First-principles data

crystal; space group; case; theory; remark; energy of substitution [eV]
Co4Ga3Sn; R-3m, rhombohedral; tin-site aluminum (Al_Sn), substituted fraction x = 1/4; r2SCAN; doubtful; -1.63
TaIrCoAl; P4mm; Nb substituting for Ta, 1 in 8; PET-OMat-S (machine-learned potential); -; 0.14